DFT results

Formula, Space group, System, Functional, Remark, Result, experiment
gasparite-(La) (lanthanum arsenate), -, "phosphorus on the arsenic site, 1 in every 4 substituted", BEEF-vdW, doubtful: it includes the strain energy of another functional's geometry, substitution energy -4.0 eV, -
HfS2, R-3m, "sheet, 3 layers", r2SCAN+rVV10, -, VBM depth below vacuum 6.7 eV, -
Pt5Ni4, #139, "(1 1 0) facet, 22.7 Å slab", r2SCAN, -, density of states within about 0.2 eV of the Fermi energy 1.088 states/eV per atom; spin polarisation near the Fermi level -65.93 %; max. atomic spin moment ms 1.061 μ_B, -
MgZnS2, #26, "(0 1 0) facet, 20.3 Å slab", PBEsol, -, surface energy σ 0.6 J/m2, -
AgHg3BiO6, #167, -, r2SCAN, -, mean atomic volume 16 Å^3/atom, -
Fe4Al3Ge, #123, "zinc on the aluminum site (site 2 of 2), 1 in every 12 substituted", PBEsol, doubtful, net spin magnetization integrated over the cell 8.082 μ_B, -
GaBP2, #156, -, MS0, -, me* 0.40 m_e, -
manganese monoboride, #63, "(0 0 1) facet, 17.6 Å slab", LDA, -, total magnetic moment per atom 1.0 μB/atom, -
Mg6Pd2Cu, #164, "(11-20) facet, 9.1 Å slab", HSE12s, -, computed E_gap 0.0 eV, -
Hf4ZnN2S, #187, "carbon on the nitrogen site, 1 in every 8 substituted", r2SCAN+rVV10, -, substitution energy 1.0 eV, -
Mg2Cd4SeS4Te, #8, -, HSEsol, -, computed E_gap 1.7 eV, -
Ba2CuZn, #38, "(0 1 0) facet, 14.0 Å slab", PBEsol, -, work function 2.6 eV, -
Co4Pt4Ni, I4/mmm, -, HSE06, doubtful: it includes the strain energy of another functional's geometry, ΔEf -0.2 eV/atom, -
WMoGeSi3, Cmcm, "Ga substituting for Ge, 16.7% Ga", r2SCAN, -, lattice parameter along the a axis 4.569 angstrom; b 7.920 angstrom; cell length c 9.147 angstrom; average nearest-neighbor distance at the 10-coordinate dopant site 2.649 angstrom; relative change in volume per atom -0.027 %, -
Na2InBiI6, R3, "As substituting for Bi, 1 in 4", PET-OMat-S (machine-learned potential), -, substitution energy 1.3 eV, -
SbS2, -, "Te substituting for S (next to 1 Sb) in a sheet, 1 in 20", HSE06, -, thickness excluding van der Waals radii 2.823 angstrom; average distance from the impurity site to its closest neighbour 2.748 angstrom, -
HP2-silicon disulfide, -, -, LDA, doubtful: it includes the strain energy of another functional's geometry, ΔEf -0.8 eV/atom, "SiS2 (Ibam): formation enthalpy -250.6 kJ/mol, or -0.8658 eV/atom (298 K)"
Co3CuAl4, #123, -, r2SCAN, -, density of states within about 0.4 eV of the Fermi energy 0.379 states/eV per atom, -
lithium superoxide, #205, "(0 0 1) facet, 9.6 Å slab", r2SCAN+rVV10, -, electron affinity 4.7 eV, -
Fe7Co2PtNi4, #10, -, r2SCAN, -, lattice parameter along the a axis 5.911 angstrom; b 3.382 angstrom; cell length c 8.291 angstrom, -
DyPd2In, #225, -, PBEsol, -, density of states within about 0.4 eV of the Fermi energy 1.844 states/eV per atom; spin polarisation near the Fermi level -72.19 %; max. atomic spin moment ms 4.688 μ_B, -
Mg2CrCo3S8, #166, "tin on the cobalt site, 1 in every 6 substituted", PBEsol, not the ground state; doubtful, substitution energy 0.2 eV, -
V2Au, #69, -, r2SCAN, -, compression modulus 197 GPa, -
Sr3Sc4O9, #146, "cadmium on the scandium site (site 2 of 4), 1 in every 8 substituted", r2SCAN, -, lattice parameter along the a axis 5.702 angstrom; cell length c 23.73 angstrom; average nearest-neighbor distance at the 6-coordinate dopant site 2.305 angstrom; relative change in volume per atom 1.651 %, -